Computed values

* SiO2(101) (α-cristobalite, single SiOH: 4.9 nm⁻²), surface O atom (bonded to H and Si, and to Zr of the adsorbate; level with the adsorbate-free surface's top heavy atom) beside the adsorbed product of the step O-Zr(NMe2)3* + NH3 → O-Zr(NH2)(NMe2)2* + HNMe2 (earlier: Zr(NMe2)4 binds at O-H and loses NMe2 as HNMe2), surface concentration Γ = 0.61 nm⁻²: r2SCAN ΔSCF on r2SCAN+rVV10 geometries (remark: its lab check passed, but had no case like this; the product may have lower forms) core-level O 1s binding energy (from the vacuum level of the adsorbate-free surface, calibrated to one measured line) 538.95 eV, core-level O 1s binding-energy shift (relative to the substrate's own line) 0.97 eV, initial-state part of the O 1s shift (relative to the substrate's own line) 0.81 eV, final-state (screening) part of the O 1s shift (relative to the substrate's own line) 0.16 eV